Calculated properties

formula, space group, functional, result
W3MoTe4Se4, "P-6m2, No. 187", r2SCAN+rVV10, molybdenum electric field gradient (Vzz) -8.58 ×10²¹ V/m²; asymmetry parameter η of the Mo EFG tensor 0.00; abs(CQ) for Mo 4.56 MHz; highest Mo NQR frequency 1.37 MHz
TlAmTe2, R-3m, r2SCAN+rVV10, thallium electric field gradient (Vzz) -2.53 ×10²¹ V/m²; asymmetry parameter η of the Tl EFG tensor 0.00; tellurium electric field gradient (Vzz) 8.27 ×10²¹ V/m²; asymmetry parameter η of the Te EFG tensor 0.00
AgTi4S8, "C2/m, No. 12", DFT (r2SCAN), silver electric field gradient (Vzz) -1.75 ×10²¹ V/m²; asymmetry parameter η of the Ag EFG tensor 0.51
Sr3TiGe2O9, P-3m1, DFT (r2SCAN), titanium electric field gradient (Vzz) -0.03 ×10²¹ V/m²; asymmetry parameter η of the Ti EFG tensor 0.00; abs(CQ) for Ti 0.177 MHz; highest Ti NQR frequency 0.038 MHz; germanium electric field gradient (Vzz) 0.21 ×10²¹ V/m²; asymmetry parameter η of the Ge EFG tensor 0.00
BaLa2Cr2O7, "I4/mmm, No. 139", r2SCAN+U, barium electric field gradient (Vzz) 8.25 ×10²¹ V/m²; asymmetry parameter η of the Ba EFG tensor 0.00; abs(CQ) for Ba 47.1 MHz; highest Ba NQR frequency 23.5 MHz; lanthanum electric field gradient (Vzz) -13.3 ×10²¹ V/m²; asymmetry parameter η of the La EFG tensor 0.00
RbSnICl2, P21/m, r2SCAN+rVV10, iodine electric field gradient (Vzz) 37.9 ×10²¹ V/m²; asymmetry parameter η of the I EFG tensor 0.17; abs(CQ) for I 631 MHz; highest I NQR frequency 188 MHz; chlorine electric field gradient (Vzz) 12.5 ×10²¹ V/m²; asymmetry parameter η of the Cl EFG tensor 0.06
PbLaBr5, "P21/m, No. 11", r2SCAN+rVV10, lead electric field gradient (Vzz) 7.66 ×10²¹ V/m²; asymmetry parameter η of the Pb EFG tensor 0.28; lanthanum electric field gradient (Vzz) -4.62 ×10²¹ V/m²; asymmetry parameter η of the La EFG tensor 0.79; abs(CQ) for La 23.0 MHz; highest La NQR frequency 4.60 MHz
Rb4IBr2Cl, "Imma, No. 74", r2SCAN+rVV10, iodine electric field gradient (Vzz) -1.77 ×10²¹ V/m²; asymmetry parameter η of the I EFG tensor 0.29; abs(CQ) for I 29.5 MHz; highest I NQR frequency 8.70 MHz; chlorine electric field gradient (Vzz) 0.57 ×10²¹ V/m²; asymmetry parameter η of the Cl EFG tensor 0.28
PbUV2O9, "P21/c, No. 14", DFT (r2SCAN), lead electric field gradient (Vzz) -13.6 ×10²¹ V/m²; asymmetry parameter η of the Pb EFG tensor 0.85; uranium electric field gradient (Vzz) 82.9 ×10²¹ V/m²; asymmetry parameter η of the U EFG tensor 0.37
Na2PbHgCl6, R3, r2SCAN+rVV10, lead electric field gradient (Vzz) 5.18 ×10²¹ V/m²; asymmetry parameter η of the Pb EFG tensor 0.00
SrPd2Sb2, "P4/nmm, No. 129", DFT (r2SCAN), strontium electric field gradient (Vzz) 1.06 ×10²¹ V/m²; asymmetry parameter η of the Sr EFG tensor 0.00; abs(CQ) for Sr 7.84 MHz; highest Sr NQR frequency 1.31 MHz
C14H12BrClN2O4, P21, r2SCAN+rVV10, bromine electric field gradient (Vzz) 74.3 ×10²¹ V/m²; asymmetry parameter η of the Br EFG tensor 0.06; abs(CQ) for Br 555 MHz; highest Br NQR frequency 277 MHz; chlorine electric field gradient (Vzz) 36.6 ×10²¹ V/m²; asymmetry parameter η of the Cl EFG tensor 0.02